According to a dielectric-dependent hybrid+SOC, LaGa0.5Sc0.5O3/K0.5Na0.5SbO3 on GdScO3(001) has a valence-band offset (LaGa0.5Sc0.5O3 minus K0.5Na0.5SbO3) of 0.567 eV, a calculated E_g(LaGa0.5Sc0.5O3) of 6.58 eV and a calculated E_g(K0.5Na0.5SbO3) of 2.19 eV.
At the HSE06+SOC level, an In0.3125Ga0.6875As0.3125Sb0.6875/In0.1875Al0.0625Ga0.75As0.125Sb0.875 heterostructure (substrate: InAs(001)) shows a valence-band offset (In0.3125Ga0.6875As0.3125Sb0.6875 minus In0.1875Al0.0625Ga0.75As0.125Sb0.875) of -0.0814 eV and a calculated E_g(In0.1875Al0.0625Ga0.75As0.125Sb0.875) of 0.477 eV.
According to HSE06+SOC, an AlxGa1−xAs (x = 0.4375)/Cd0.625Mg0.375S0.5625Se0.4375 heterostructure (substrate: In0.6875Al0.3125P(110)) has a valence-band offset (Al0.4375Ga0.5625As minus Cd0.625Mg0.375S0.5625Se0.4375) of 1.33 eV, a calculated E_g(Al0.4375Ga0.5625As) of 1.59 eV and a calculated E_g(Cd0.625Mg0.375S0.5625Se0.4375) of 2.41 eV.
At the HSE06+SOC level, a GaSb/In0.75Al0.0625Ga0.1875P0.4375Sb0.5625 heterostructure (substrate: GaSb(001)) shows a valence-band offset (GaSb minus In0.75Al0.0625Ga0.1875P0.4375Sb0.5625) of 0.250 eV and a calculated E_g(GaSb) of 0.589 eV.
According to HSE06+SOC, ZnO/Mg0.1875Zn0.8125O on Mg0.3125Zn0.6875O(0001) (remark: this method failed a lab check: barrier for holes) has a valence-band offset (ZnO minus Mg0.1875Zn0.8125O) of 0.140 eV.
At the a dielectric-dependent hybrid+SOC level, Ba0.5Sr0.5Zr0.5Sn0.5O3/LaScO3 on Ba0.5Sr0.5Zr0.5Sn0.5O3(001) shows a valence-band offset (Ba0.5Sr0.5Zr0.5Sn0.5O3 minus LaScO3) of -0.581 eV, a calculated E_g(Ba0.5Sr0.5Zr0.5Sn0.5O3) of 6.58 eV and a calculated E_g(LaScO3) of 6.06 eV.
At the a dielectric-dependent hybrid+SOC level, SrSnO3/Ba0.5Sr0.5Zr0.75Sn0.25O3 on SrHf0.75Ti0.25O3(001) shows a valence-band offset (SrSnO3 minus Ba0.5Sr0.5Zr0.75Sn0.25O3) of -0.104 eV, a calculated E_g(SrSnO3) of 4.30 eV and a calculated E_g(Ba0.5Sr0.5Zr0.75Sn0.25O3) of 6.15 eV.
At the HSE06+SOC level, Cd0.125Mg0.875S0.625Se0.375/In0.625Al0.375As0.5625P0.4375 on InP(110) shows a valence-band offset (Cd0.125Mg0.875S0.625Se0.375 minus In0.625Al0.375As0.5625P0.4375) of -1.60 eV, a calculated E_g(Cd0.125Mg0.875S0.625Se0.375) of 3.33 eV and a calculated E_g(In0.625Al0.375As0.5625P0.4375) of 1.47 eV.
At the HSE06+SOC level, a GaAs0.125P0.5625Sb0.3125/Ge heterostructure (substrate: Ge(110)) shows a valence-band offset (GaAs0.125P0.5625Sb0.3125 minus Ge) of -0.390 eV, a calculated E_g(GaAs0.125P0.5625Sb0.3125) of 1.43 eV and a calculated E_g(Ge) of 0.716 eV.
At the a dielectric-dependent hybrid+SOC level, β-In0.25Ga1.75O3/β-Al0.75In0.5Ga0.75O3 on β-In0.25Ga1.75O3(001) (remark: this method failed a lab check: barrier for holes) shows a valence-band offset (β-In0.25Ga1.75O3 minus β-Al0.75In0.5Ga0.75O3) of -0.0611 eV.
At the a dielectric-dependent hybrid+SOC level, a NaNbO3/LaAlxSc1−xO3 (x = 0.5) heterostructure (substrate: BaTiO3(001)) shows a valence-band offset (NaNbO3 minus LaAl0.5Sc0.5O3) of 0.207 eV, a calculated E_g(NaNbO3) of 3.14 eV and a calculated E_g(LaAl0.5Sc0.5O3) of 6.23 eV.
At the a dielectric-dependent hybrid+SOC level, a SrSnO3/PbHfO3 heterostructure (substrate: SrSnO3(001)) shows a valence-band offset (SrSnO3 minus PbHfO3) of -1.44 eV, a calculated E_g(SrSnO3) of 4.28 eV and a calculated E_g(PbHfO3) of 3.46 eV.
At the HSE06+SOC level, a CdxZn1−xO (x = 0.125)/ZnO heterostructure (substrate: ZnO(0001)) (remark: this method failed a lab check: barrier for holes) shows a valence-band offset (Cd0.125Zn0.875O minus ZnO) of 0.0751 eV.
At the a dielectric-dependent hybrid+SOC level, a β-(InxGa1−x)2O3 (x = 0.125)/β-Ga2O3 heterostructure (substrate: β-Al1.5In0.5O3(001)) (remark: this method failed a lab check: barrier for holes) shows a valence-band offset (β-In0.25Ga1.75O3 minus β-Ga2O3) of 0.0107 eV.
According to a dielectric-dependent hybrid+SOC, a β-Ga2O3/β-AlInxGa1−xO3 (x = 0.5) heterostructure (substrate: β-In0.25Ga1.75O3(001)) (remark: this method failed a lab check: barrier for holes) has a valence-band offset (β-Ga2O3 minus β-AlIn0.5Ga0.5O3) of 0.0679 eV.
At the a dielectric-dependent hybrid+SOC level, a KxNa1−xTaO3 (x = 0.5)/PbHfxGe1−xO3 (x = 0.75) heterostructure (substrate: PbHf0.75Ge0.25O3(001)) shows a valence-band offset (K0.5Na0.5TaO3 minus PbHf0.75Ge0.25O3) of -0.801 eV, a calculated E_g(K0.5Na0.5TaO3) of 3.74 eV and a calculated E_g(PbHf0.75Ge0.25O3) of 3.19 eV.